Simulation summary

3R-LaCuO<sub>2</sub>, (10-10)-plane biaxial strain: -0.8% / PBEsol+D3(BJ)-ATM / E<sub>strain</sub>: 1.424 meV per atom / mean in-plane stress σ<sub>∥</sub> (positive = tensile): -1.638 GPa
tetragonal Y<sub>4</sub>ZrN<sub>5</sub> in I4/m / PET-MAD-S 1.6 (machine-learned potential) / G<sub>H</sub>: 131.2 GPa / polycrystalline Young's modulus (Hill): 309.8 GPa / stiffness matrix element C11: 338.8 GPa / stiffness matrix element C12: 73.79 GPa / stiffness matrix element C13: 72.20 GPa / stiffness matrix element C33: 339.5 GPa
cubic Ta<sub>6</sub>GeSb in Pm-3 / OFR2 / density of states within about 0.2 eV of the Fermi energy: 0.890 states/eV per atom
GaMnRh2 in P4/mmm / PBEsol+DMFT / maximum long-time d-shell magnetic moment in the paramagnetic phase: 3.832 μ_B / instantaneous d-shell moment (maximum over sites): 3.956 μ_B